Computed values

At the hybrid DFT (HSE06) level, tetragonal SnMg₂GeAs₄ (I4̄) (remark: doubtful: it includes the strain energy of another functional's geometry) shows an alloy formation enthalpy from the I4̄2d parent compounds MgGeAs₂ and MgSnAs₂ of 3.446 meV atom⁻¹.